At the DFT-r2SCAN level, LaSiBO5 (P31) shows an averaged La self-IFC of 183 N/m, an averaged Si self-IFC of 746 N/m, an averaged B self-IFC of 493 N/m and an averaged O self-IFC of 336 N/m.
At the DFT-r2SCAN level, Ca3Cu2O5 (Immm) shows an averaged Ca self-IFC of 126 N/m, an averaged Cu self-IFC of 255 N/m and an averaged O self-IFC of 151 N/m.
According to r²SCAN+U, Mg6ZnVO8 (P4/mmm) has an averaged Mg self-IFC of 180 N/m, an averaged Zn self-IFC of 147 N/m, an averaged V self-IFC of 291 N/m and an averaged O self-IFC of 189 N/m.
At the DFT-r2SCAN level, ScVO4 (Cmcm) shows an averaged Sc self-IFC of 209 N/m, an averaged V self-IFC of 797 N/m and an averaged O self-IFC of 245 N/m.
According to r²SCAN+rVV10, 2H-lanthanum(II) bromide has an averaged La self-IFC of 120 N/m and an averaged Br self-IFC of 59 N/m.
According to DFT-r2SCAN, NaGe3P3 (Pmc21) has an averaged Na self-IFC of 26 N/m, an averaged Ge self-IFC of 182 N/m and an averaged P self-IFC of 169 N/m.
At the r²SCAN+rVV10 level, Cu2ZnGeTe4 (I-4) shows an averaged Cu self-IFC of 74 N/m, an averaged Zn self-IFC of 91 N/m, an averaged Ge self-IFC of 150 N/m and an averaged Te self-IFC of 130 N/m.
At the DFT-r2SCAN level, EuHCl (P4/nmm) shows an averaged Eu self-IFC of 89 N/m, an averaged H self-IFC of 47 N/m and an averaged Cl self-IFC of 56 N/m.